First-principles data

DFT (PBEsol) predicts that the step along the [0-11] direction, of the type produced by an offcut toward (100), on the (211)-oriented surface of Mo in Im-3m, No. 229 (non-reconstructed (833) vicinal slab, 1 ML step height, 9.9 Å terrace width) (remark: such dipoles came out smaller than the few measured ones) has a step dipole moment per period (positive if it lowers the work function) of 0.150 D.
DFT (PBEsol) gives the step along [1-11] on the (110) surface of NiAl in Pm-3m (unreconstructed, one layer high, from the vicinal (3 2 -1) surface with terraces 5.8 Å wide) (remark: such dipoles came out smaller than the few measured ones) a step dipole moment per period (positive if it lowers the work function) of 0.174 D.
r2SCAN+rVV10 on rescaled PBEsol geometries predicts that the open [1-100] step on the (0001) surface of Ru in P6_3/mmc, No. 194 (non-reconstructed (11-26) vicinal with single-height steps separating terraces of width 4.0 Å, per-step average over the alternating pair) (remark: run without spin, though a magnetic state lies lower; such dipoles came out smaller than the few measured ones) has a step dipole moment per period (positive if it lowers the work function) of 0.364 D.
RPBE on rescaled PBEsol geometries predicts that the B step (close-packed, with a triangular microfacet) on the (111) surface of Cu in Fm-3m (unreconstructed, one layer high, from the vicinal (553) surface with terraces 9.5 Å wide) (remark: such dipoles came out smaller than the few measured ones) has a step dipole moment per period (positive if it lowers the work function) of 0.132 D.
DFT (PBEsol) gives the close-packed step edges (alternating A/B) on the (0001) face of Co in P6_3/mmc, No. 194 (non-reconstructed (01-18) vicinal with single-height steps separating terraces of width 8.5 Å, per-step average over the alternating pair) (remark: such dipoles came out smaller than the few measured ones) a step dipole moment per period (positive if it lowers the work function) of 0.193 D.
LDA on rescaled PBEsol geometries gives the step edge parallel to [1-10] between (110) terraces of AlRu in Pm-3m, No. 221 ((4 4 -1) vicinal, 11.9 Å terraces, step height 1 layer, no reconstruction, 2nd-lowest-energy edge termination (PBEsol, midpoint μ), min. CN = 7 at Ru, Al deficit 0.5 atoms/period vs bulk + terraces) (remark: rough, as it depends on the slab's thickness; such dipoles came out smaller than the few measured ones) a step dipole moment per period (positive if it lowers the work function) of -0.016 D.
RPBE on rescaled PBEsol geometries gives the step edge parallel to [011] between (100) terraces of NTi in Fm-3m, No. 225 ((7 -1 1) vicinal, 10.4 Å terraces, step height 1 layer, no reconstruction, 2nd-lowest-energy edge termination (PBEsol, midpoint μ), min. CN = 3 at Ti, N deficit 0.5 atoms/period vs bulk + terraces) (remark: such dipoles came out smaller than the few measured ones) a step dipole moment per period (positive if it lowers the work function) of -0.220 D.
RPBE on rescaled PBEsol geometries gives the A-type step on the (111) surface of NiSi2 (CaF2 structure, single-trilayer step on unreconstructed (223) vicinal, complete Si/Ni/Si terraces of width 15.4 Å, next-to-lowest-energy PBEsol edge termination at the center of the chemical potential window, 5-coordinate Si as its least coordinated site, 1 additional Si per edge repeat compared with bulk plus terraces) (remark: rough, as it depends on the slab's thickness; such dipoles came out smaller than the few measured ones) a step dipole moment per period (positive if it lowers the work function) of -0.107 D.
r2SCAN+rVV10 on rescaled PBEsol geometries predicts that the open step along [11-2] on the (111) surface of Rh in Fm-3m (unreconstructed, one layer high, from the vicinal (243) surface with terraces 8.0 Å wide) (remark: run without spin, though a magnetic state lies lower; such dipoles came out smaller than the few measured ones) has a step dipole moment per period (positive if it lowers the work function) of 0.382 D.
r2SCAN+rVV10 on rescaled PBEsol geometries gives the step edge parallel to [011] between (100) terraces of Al in Fm-3m, No. 225 (non-reconstructed (3 -1 1) vicinal slab, 1 ML step height, 4.3 Å terrace width) (remark: rough, as it depends on the slab's thickness; such dipoles came out smaller than the few measured ones) a step dipole moment per period (positive if it lowers the work function) of 0.043 D.
RPBE on rescaled PBEsol geometries predicts that the open [11-2] step on the (111) surface of CoSi2 (fluorite structure, unreconstructed, full Si-Co-Si trilayer termination, stoichiometric single-layer step on vicinal (375), terrace width 9.4 Å, second most stable edge in PBEsol at midpoint chemical potentials, lowest-coordinated edge atom 5-fold Si) (remark: such dipoles came out smaller than the few measured ones) has a step dipole moment per period (positive if it lowers the work function) of 0.421 D.
LDA on rescaled PBEsol geometries predicts that the open [11-2] step on the (111) surface of Ir in Fm-3m, No. 225 (non-reconstructed (354) vicinal slab, 1 ML step height, 10.8 Å terrace width) (remark: such dipoles came out smaller than the few measured ones) has a step dipole moment per period (positive if it lowers the work function) of 0.353 D.
LDA on rescaled PBEsol geometries predicts that the step along [1-10] on the (110) surface of WSi2 (C11b structure, unreconstructed, one layer high, from the vicinal (1 1 -1) surface with terraces 7.8 Å wide, second lowest-energy edge termination in PBEsol at midway chemical potentials, whose least coordinated atom is Si with 5 neighbours, stoichiometric) (remark: such dipoles came out smaller than the few measured ones) has a step dipole moment per period (positive if it lowers the work function) of -0.225 D.
r2SCAN+rVV10 on rescaled PBEsol geometries predicts that the step along [001] on the (110) surface of W in Im-3m (unreconstructed, one layer high, from the vicinal (210) surface with terraces 6.7 Å wide) (remark: such dipoles came out smaller than the few measured ones) has a step dipole moment per period (positive if it lowers the work function) of 0.337 D.